Compound  Space group  Method  Remark  Result
tetragonal Mo₃Ti₅  P4/mmm, no. 123  DFT-LDA  -  volume 15 Å³ per atom
orthorhombic PtZr₃  Cmcm, no. 63  optB86b-vdW  doubtful: it includes the strain energy of another functional's geometry  formation energy -0.6 eV per atom